Simulation summary

formula; space group; theory; calculated band gap [eV]
RbBrF2; R-3m; HSE06; 4.61
C12H7ClFN3; P-1; HSE06; 3.27
BaHf(BO3)2; R-3c; GW (G0W0 from r2SCAN); 7.75
Rb2KMoO4; C2; HSE06; 1.97